Calculated properties

| formula | system | method | remark | result |
|---|---|---|---|---|
| V_Ga near the HfO2/GaN(0001) interface | depth 3.5 Å in GaN, interface 1 = Ga-polar (0001) GaN meeting HfO2, 4 N nearest neighbours | HSE06 | one site in one model; the defect moves or rebonds away from this site; includes a wider rearrangement of the stack; this method missed its lab check | vertical level above valence band of GaN (charge +3 to +2) 2.40 eV; relaxation energy after the vertical transition (charge +3 to +2) 1.08 eV; vertical level above valence band of GaN (charge +2 to +3) 0.29 eV; relaxation energy after the vertical transition (charge +2 to +3) 1.03 eV; mass-weighted displacement ΔQ between the charge states (+3/+2) 2.9 amu^½ Å |
| N vacancy near the heterointerface of Al0.5Ga0.5N grown pseudomorphically on GaN(0001) | 4.2 Å into the GaN from interface 1 (Ga-face (0001) GaN against Al0.5Ga0.5N), site bonded to 4 Ga | HSE06 | one site in one model; a metastable level; this method missed its lab check | vertical level above valence band of GaN (charge +2 to +1) 1.36 eV; relaxation energy after the vertical transition (charge +2 to +1) 0.94 eV; vertical level above valence band of GaN (charge +1 to +2) -0.35 eV; relaxation energy after the vertical transition (charge +1 to +2) 0.77 eV; mass-weighted displacement ΔQ between the charge states (+2/+1) 3.6 amu^½ Å |